First-principles data

At the DFT-r2SCAN level, Bi2Ca2S7 (space group Imma, no. 74) (remark: doubtful) shows an electronic density of states near the Fermi level (within about 0.4 eV) of 0.220 states/eV per atom.
At the PET-OMat-S (machine-learned potential) level, TiSb (space group P213, no. 198) shows a bulk modulus K of 107 GPa.
At the r²SCAN+rVV10 level, CoLa2SrBaTe2O12 (space group R3, no. 146) (remark: doubtful) shows a directionally averaged hole effective mass (harmonic mean) of 7.558 mₑ.
At the DFT-HSE06 level, Sc2Li2SiS6 (space group Cc, no. 9) shows a bulk modulus K of 26 GPa.
According to MACE-MPA-0 (machine-learned potential), LiH3N3C3Se3Cl (space group R3m) (remark: doubtful: it relaxed to a cell whose proportions differ from the given one's by over 8%) has a min. optical phonon freq. at Γ (imag. as negative) of -68.26 cm⁻¹.
At the DFT-r2SCAN level, Ti3Sc2N4 (space group P-3m1, no. 164) shows an average volume per atom of 11.3 Å3/atom.
At the rev-vdW-DF2 level, TiZr2S3Se3 (space group R3, no. 146) shows an average volume per atom of 22.7 Å3/atom.
At the rVV10 level, NbMoSe2Te2 (space group P3m1, no. 156) shows an average volume per atom of 24.5 Å3/atom.